When oxygen vacancy near the a-ZrO$_2$/a-Al$_2$O$_3$ interface (5.2 Å into the amorphous Al2O3 from interface 1, total charge +1, reaction: H in the O vacancy → the vacancy + H on a nearby anion) is calculated with HISS + transition-state theory with a kT/h prefactor (remark: one path at one site in one model; not checked against measurements), the log10 k$_f$ (k$_f$ in s⁻¹, ZPE-corrected) at 125 °C is -7.6, the log10 k$_f$ (k$_f$ in s⁻¹, ZPE-corrected) at 400 °C is 1.0, the log10(k$_{reverse}$ [s⁻¹]) at 125 °C, incl. ZPE is -0.8 and the log10(k$_{reverse}$ [s⁻¹]) at 400 °C, incl. ZPE is 5.0.
We ran B3LYP-D4/C-PCM on the aqueous wet-etch step in which two HF together break the Al-N bond of the AlN model Al(OH)$_2$(H$_2$O)-NHAl(OH)$_2$(H$_2$O) (via initial addition of the incoming ligand to the metal, 1 M etchant as a preformed complex, 3 added explicit waters) (remark: this method missed its lab check; rough, as its top isn't a saddle; the metal has fewer neighbors than in many solids, so may react far more easily than its film; the metal may hold too few waters; ωB97M-V's barriers on metals are below measured ones; forms with a further bridge, which can be much lower, were left out) and found that its Gibbs free energy rise ΔG (25 °C, between the two barrier-defining points of ωB97M-V) is 50.8 kJ/mol.
When the etch step F2(g) → F (on a further Si and a further Si) + F (on its neighbour Si), with the surface's Si-Si parted (the first reaction of F2 near the Ge-Si back bond of (*Si)2(*SiH)GeH; Ge in place of the reacting Si atom) on H-terminated Si(100)-(2×1), one H per dimer atom (surface area of 1.18 nm² per cell) is calculated with ωB97M-V//r2SCAN+rVV10 (remark: not checked against measurements), the reaction energy referenced to the separated reactants is -5.72 eV.
We ran r2SCAN+rVV10 on H$_2$Se on NH-terminated TiN(111), with 1 ML NH in the next-layer N sites (adsorbed without dissociation, 1.08/nm²) (remark: an idealized termination) and found that its nearest nonbonded approach of adsorbate Se to surface H is 2.90 Å and its maximum change in Se–H bond length upon adsorption is 0.010 Å.
We ran PBEsol ΔSCF on r2SCAN+rVV10 geometries on a C atom (in C14H17Ru; bonded to H and C, and to 2 Ir of the surface) of reacted Ru(EtCp)2 (split into C14H17Ru (on Ir) and H (on Ir)) on uncovered (111) face of iridium (adsorbed at an areal density of 0.98/nm²) (remark: its lab check passed, but had no case like this; other products may be lower) and found that its C 1s XPS peak position on a Fermi-referenced binding-energy scale calibrated with one measured line is 283.86 eV.
We ran rev-vdW-DF2 on the Zn(C$_2$H$_5$)(acac) adsorbate on Ru(0001) (acac: acetylacetonate) (remark: this method missed its lab check on binding energies) and found that its ΔG$_{ads}$ (harmonic approximation, 200 °C, 10 Pa) is -1.12 eV, its ΔG$_{ads}$ (harmonic approximation, 300 °C, 10 Pa) is -0.79 eV and its ΔG$_{ads}$ (harmonic approximation, 400 °C, 10 Pa) is -0.46 eV.
We ran PBEsol (partly with r2SCAN force constants) + T-matrix and Boltzmann transport on an O-on-N substitution in wurtzite GaN (P6$_3$mc, hexagonal) (+1 charge state, excluding phonon scattering by free carriers, isotropic average) (remark: the same calculation in r2SCAN missed its lab check on dopants that give free carriers; the defect's scattering is probably a little low) and found that its κ$_L$ at room temperature with 1 × 10¹⁷ defects/cm³ is 224 W/mK, its phonon heat conductivity for 1 × 10¹⁸ defects per cubic centimetre at room temperature is 224 W/mK, its κ$_L$ at room temperature with 1 × 10¹⁹ defects/cm³ is 219 W/mK, its lattice thermal conductivity (LTC) with 1 × 10^20 defects/cm^3 at room temperature is 184 W/mK and its lattice thermal conductivity at room temperature for a defect concentration of 1 × 10²¹ cm⁻³ is 110 W/mK.
When Pt(111)-supported Cu3 cluster (lowest total energy among the structures sampled, no cluster-surface reaction) is calculated with r2SCAN+rVV10 (remark: this method missed its lab check; the program warned about an electronic state), the energy released per atom when isolated adatoms aggregate into the cluster (positive if exothermic) is 0.16 eV, the single-atom removal energy, referenced to an isolated adatom on the surface is 0.38 eV, the energy per atom relative to the bulk metal is 0.25 eV and the binding energy per atom relative to free atoms (positive = bound) is 3.89 eV.
When a C atom (bonded to 2 F, and to O and Mg of the surface) of intact adsorbed CF2 on bare MgO (100) substrate (adsorbed at an areal density of 0.71/nm²) is calculated with r2SCAN+rVV10 (remark: at best metastable, as a reacted form is lower), the C-F bond distance is 1.45 Å, the bond length between adsorbate C and surface O is 1.40 Å, the bond length between adsorbate C and surface Mg is 2.14 Å and the height above the topmost non-hydrogen atom of the adsorbate-free surface is 1.3 Å.
When BaPd$_2$Sb$_2$ (I4/mmm, tetragonal) (r2SCAN-optimized geometry) is calculated with LAK (remark: without dispersion, so weakly bound layers or chains may lie too far apart), the G/A (ballistic) across (001) is 0.536 ×10¹⁵ S/m², the G/A (ballistic) across (100) is 0.442 ×10¹⁵ S/m², the G/A (ballistic) across (110) is 0.431 ×10¹⁵ S/m², the G/A (ballistic) across (101) is 0.460 ×10¹⁵ S/m² and the G/A (ballistic) across (111) is 0.445 ×10¹⁵ S/m².
We ran LAK on r2SCAN geometries on an O atom (neighbours Ga at 1.87 Å (which has 4 O), Ga at 1.95 Å (6 O), Zn at 2.06 Å (4 O), Zn at 2.08 Å (4 O); 3.28 Å from the defect) at an O vacancy (charge +1; the missing O was bonded to 2 Ga and 1 Zn; nearest metals Zn at 1.8 Å, Ga at 1.9 Å, Ga at 2.3 Å, Zn at 2.8 Å and Ga at 3.4 Å) in Ga-Zn-O in the amorphous phase (Ga:Zn at. ratio 1:2) (remark: a learned potential made the glass; it may ionize in a larger cell; this form is never the stable one in HSE06) and found that its atomic s spin population ρ$_s$ in the PAW sphere is 0.004 electrons and its on-site p spin magnetisation within the PAW radius is 0.034 electrons.
When an In atom (bonded to 5 O; 3.90 Å from the defect) at interstitial H (charge -1; as H on metal; nearest metals Zn at 1.6 Å, Zn at 1.8 Å, In at 2.7 Å, Zn at 3.2 Å and Zn at 3.6 Å) in a-InGaZnO$_4$ cooled at a rate of 270 × 10¹² K/s is calculated with HSE06 on r2SCAN geometries (remark: such values missed their lab check, which had only other elements; a learned potential made the glass; the structure isn't a minimum in HSE06; usually not the lowest form at this charge), the C_Q(¹¹⁵In) is -249 MHz.